DFT results

At the PBEsol level, a (001) film of MgS (about 10 Å thick, with Mn for the outermost Mg) shows an electronic density of states near the Fermi level (within about 0.2 eV) of 0.108 states/eV per atom, a spin polarization near the Fermi level of -10.18 % and a largest local spin magnetic moment μ_spin of 4.149 Bohr magnetons.
At the PET-OMat-S (machine-learned potential) level, Co8Si2VGe [Pm] shows an isotropic aggregate VS of 3.425 km/s and a Debye temperature from elastic constants of 512.0 K.